r2SCAN predicts that the (310) surface of Ti5Te4 (I4/m) (ending in Te over Ti, Te and Ti) has a surface relaxation Δz of the outer Te atoms (relative to the slab center, outward positive) of 0.03 angstrom. r²SCAN+rVV10 with HSE06 band edges gives a selenium antisite on the cadmium site in tetragonal Cd₄BeSe₅ (I4̄, No. 82) (remark: further charges may be stable) a number of unpaired electrons (q = +2) of 0.00, a number of unpaired electrons (q = +1) of 1, a number of unpaired electrons (q = 0) of 0.00 and a number of unpaired electrons (q = -2) of 0.00. r²SCAN with HSE06 band edges gives P on S's site in KTaS5 (P21/c) (site 4e at 0.45 0.08 0.05, in the growth that favours it most) a defect formation energy of the +1 charge state for EF at the valence band edge of 1.96 eV, a defect formation energy of the 0 charge state for EF at the valence band edge of 2.56 eV and a defect formation energy of the -1 charge state for EF at the valence band edge of 3.57 eV. r²SCAN+rVV10 predicts that rhombohedral PaHCl (R3̄m, No. 166) has a layer exfoliation energy of 18.8 meV/Å^2, an exfoliation energy E_exf of 32 meV atom⁻¹, an exfoliation energy from a more stable stacking of 19.1 meV/Å^2, a monolayer density of states at the Fermi level of 0.64 per eV per atom and a work function W of the 2D sheet of 4.77 eV. r2SCAN predicts that the (10-11) surface of CoNi3 (R-3m) (ending in half a plane of Ni over Ni and Co) has a surface energy γ of 2.47 J m⁻². PBE0 gives an aluminum–magnesium defect pair (Al_Hf–Mg_Hf) in polar orthorhombic hafnium oxide (Pca2₁, No. 29) (remark: the host may rearrange around Al_Hf–Mg_Hf(-1); the host may rearrange around Mg_Hf(0)) a pairing energy (positive = bound) for Al_Hf⁻¹ + Mg_Hf⁰ ⇌ (Al_Hf–Mg_Hf)⁻¹ of 1.24 eV. r²SCAN+rVV10 predicts that the (011̄8) rhombohedral Ge₃As₂Se₆ surface (R3̄m, No. 166) (terminated by a half layer of Ge over Se, Ge, Se and As) has a surface relaxation Δz of the outer Ge atoms (relative to the slab center, outward positive) of -0.18 angstrom. r²SCAN+rVV10 predicts that rhombohedral Cu₂Te₃ (R3̄m, No. 166) has a relaxation strain of the exfoliated layer of -3.8 %, a d_interlayer (bulk) of 8.29 angstrom and a shortest interlayer contact of 3.32 angstrom. HSE06 predicts that the (101̄0) trigonal La₆Ti₃S₁₄ surface (P3, No. 143) (terminated by S over S, La, TiS and LaS, from the bulk band edges) has a VBM depth below vacuum of 4.73 eV. r2SCAN gives the (101̄) monoclinic Ag₃F₈ surface (P2₁/c, No. 14) (terminated by AgF₃ over a half layer of F and Ag) a m_loc of the uppermost Ag sites of 0.00 Bohr magnetons. r²SCAN with HSE06 band edges predicts that a lanthanum substitutional on strontium in monoclinic Sr₃CaHf₄O₁₂ (Pm, No. 6) (site at 0.48 0 0.51, multiplicity 1, Wyckoff letter a) (remark: further charges may be stable) has a number of unpaired electrons (q = +1) of 0.00 and a number of unpaired electrons (q = 0) of 1. r2SCAN predicts that a random alloy of Al3.778Bi0.222C3 (R-3m) (remark: The cell didn't keep the structure that is given, since its atoms moved up to 1.0 Å from their sites, so its values are those of a distorted form) has a formation enthalpy of -0.03 eV/atom.